Simulation summary

CdSiP<sub>2</sub> chalcopyrite, missing phosphorus atom (v<sub>P</sub>) by HSE06 (remark: further charges may be stable) => 300 K emission peak width (FWHM) for capture of a VBM hole by the -1 charge state 0.26 eV
Ag<sub>2</sub>MgSiSe<sub>3</sub>S (Cm), missing selenium atom (v<sub>Se</sub>), Wyckoff position 2a (0.66, 0, 0.25) by r2SCAN with HSE06 band edges => number of unpaired electrons per defect of charge +2 0.00, number of unpaired electrons per defect of charge 0 0.00, number of unpaired electrons per defect of charge -1 1
InGaZnO<sub>4</sub> (P2/m), vacancy-magnesium pair (v<sub>In</sub>–Mg<sub>Zn</sub>), alloy with ordered site occupancy by r²SCAN (remark: the host may rearrange around Mg_Zn–v_In(0); Mg_Zn–v_In can rearrange into a lower defect) => metastable trap level E<sub>t</sub> − E<sub>v</sub> (0/-) -0.07 eV
trirutile CrTa<sub>2</sub>O<sub>6</sub> (P4<sub>2</sub>/mnm) by r2SCAN+U => size of the spin moment per chromium atom with spin-orbit interaction included 2.82 μ_B, total spin magnetic moment with spin-orbit coupling 3.98 μB per formula unit